With transition-state theory on ωB97M-V//r2SCAN+rVV10, we obtain for the reaction C4H12NOSi* + H* → C4H13NOSi at a full inhibitor layer of bis(dimethylamino)dimethylsilane (bound by SiMe2(NMe2)2 + H* → SiC4H12N* + C2H7N; 2.3 per nm²) on hydroxylated m-ZrO2(-111) with 4.5 bridging OH/nm² (cell footprint 1.33 nm²) (remark: r2SCAN+rVV10 missed its lab check on layers' densities and losses) a forward Arrhenius activation energy at 250 °C of 0.78 eV, a common logarithm of the forward-reaction rate coefficient in s⁻¹ at 250 °C of 5.2, a log10(k_−1/s⁻¹) for the reverse step at 250 °C of 12.5, a −k_B d ln k_des/d(1/T) of the gaseous product at 250 °C of 1.83 eV and a common logarithm of k_des in s⁻¹ for the volatile product at 250 °C of 2.7.
Calculations on the reaction C3H7Si* → C3H7* + Si* at a full inhibitor layer of trichloro(propyl)silane (bound by Si(nPr)Cl3 → SiC3H7* + 3 Cl*; 2.0 per nm²) on clean Mo(110) (cell footprint 1.54 nm²) with transition-state theory on r2SCAN+rVV10 (remark: this method missed its lab check on layers' densities and losses; other bonds change too) yield a forward Arrhenius activation energy at 250 °C of 2.01 eV, a forward log10 A (A in s⁻¹, 250 °C) of 13.3, a common logarithm of the forward-reaction rate coefficient in s⁻¹ at 250 °C of -6.0 and a base-10 logarithm of the per-site forward rate in s⁻¹ at 250 °C, assuming no reverse reaction of -6.0.
With transition-state theory on ωB97M-V//r2SCAN+rVV10, we obtain for the reaction C6H5S* + H* → PhSH at a full inhibitor layer of benzenethiol (bound by PhSH + OH* → C6H5S* + H2O; 4.2 per nm²) on a-HfO2 with a surface OH coverage of 6.7 per nm² (cell footprint 1.19 nm²) (remark: r2SCAN+rVV10 missed its lab check on layers' densities and losses; one patch of a glass that a learned potential made) a forward Arrhenius activation energy at 250 °C of 0.64 eV, a common logarithm of the forward-reaction rate coefficient in s⁻¹ at 250 °C of 6.8, a log10(k_−1/s⁻¹) for the reverse step at 250 °C of 8.9, a −k_B d ln k_des/d(1/T) of the gaseous product at 250 °C of 1.28 eV and a common logarithm of k_des in s⁻¹ for the volatile product at 250 °C of 5.7.
With transition-state theory on HSE06-D3(BJ)//r2SCAN+rVV10, we obtain for the reaction C4H9S* → C4H8 + S* + H* at a full inhibitor layer of butanethiol (bound by BuSH + OH* → C4H9S* + H2O; 3.1 per nm²) on a-Ta2O5 with a surface OH coverage of 4.7 per nm² (cell footprint 1.27 nm²) (remark: r2SCAN+rVV10 missed its lab check on layers' densities and losses; one patch of a glass that a learned potential made; the slab has a lower form) a forward Arrhenius activation energy at 250 °C of 1.95 eV, a common logarithm of the forward-reaction rate coefficient in s⁻¹ at 250 °C of -5.6, a log10(k_−1/s⁻¹) for the reverse step at 250 °C of 6.6, a −k_B d ln k_des/d(1/T) of the gaseous product at 250 °C of 0.44 eV and a common logarithm of k_des in s⁻¹ for the volatile product at 250 °C of 12.0.
Calculations on the reaction C2F3O2* → CF3* + CO2 at a full inhibitor layer of CF3COOH (bound by CF3COOH → C2O2F3* + ½ H2; 6.1 per nm²) on clean Cu(111) (cell footprint 1.48 nm²) with transition-state theory on r2SCAN+rVV10 (remark: this method missed its lab check on layers' densities and losses; other bonds change too; with estimated vibrations) yield a forward Arrhenius activation energy at 250 °C of 2.62 eV, a forward log10 A (A in s⁻¹, 250 °C) of 13.2, a common logarithm of the forward-reaction rate coefficient in s⁻¹ at 250 °C of -12.1 and a log10(k_−1/s⁻¹) for the reverse step at 250 °C of 7.3.
With transition-state theory on r2SCAN+rVV10, we obtain for the reaction C4H12NOSi* + H* → C4H13NOSi at a full inhibitor layer of bis(dimethylamino)dimethylsilane (bound by SiMe2(NMe2)2 + H* → SiC4H12N* + C2H7N; 2.1 per nm²) on a-SiO2 with a surface OH coverage of 4.1 per nm² (cell footprint 1.45 nm²) (remark: this method missed its lab check on layers' densities and losses; a lower path may exist; one patch of a glass that a learned potential made; the products lie above the transition state; the slab has a lower form) a forward Arrhenius activation energy at 250 °C of 1.66 eV, a forward log10 A (A in s⁻¹, 250 °C) of 12.8 and a common logarithm of the forward-reaction rate coefficient in s⁻¹ at 250 °C of -3.2.
Calculations on the reaction C5H13O2Si* → C3H7* + C2H6O2Si* at a full inhibitor layer of trimethoxy(propyl)silane (bound by Si(nPr)(OMe)3 → SiC5H13O2* + CH3O*; 1.3 per nm²) on bare C54-TiSi2(001) (1.57 nm² cell) with transition-state theory on rev-vdW-DF2//r2SCAN+rVV10 (remark: r2SCAN+rVV10 missed its lab check on layers' densities and losses; the slab has a lower form) yield a forward Arrhenius activation energy at 250 °C of 1.74 eV, a common logarithm of the forward-reaction rate coefficient in s⁻¹ at 250 °C of -3.6 and a base-10 logarithm of the per-site forward rate in s⁻¹ at 250 °C, assuming no reverse reaction of -3.6.
With transition-state theory on rev-vdW-DF2//r2SCAN+rVV10, we obtain for the reaction C3H9OSi* + H* → C3H10OSi at a full inhibitor layer of (diethylamino)trimethylsilane (bound by SiMe3(NEt2) + H* → SiC3H9* + C4H11N; 2.7 per nm²) on a-Al2O3 with a surface OH coverage of 7.2 per nm² (cell footprint 1.11 nm²) (remark: r2SCAN+rVV10 missed its lab check on layers' densities and losses; one patch of a glass that a learned potential made; the slab has a lower form) a forward Arrhenius activation energy at 250 °C of 0.28 eV, a common logarithm of the forward-reaction rate coefficient in s⁻¹ at 250 °C of 10.3, a log10(k_−1/s⁻¹) for the reverse step at 250 °C of 12.4, a −k_B d ln k_des/d(1/T) of the gaseous product at 250 °C of 0.83 eV and a common logarithm of k_des in s⁻¹ for the volatile product at 250 °C of 10.7.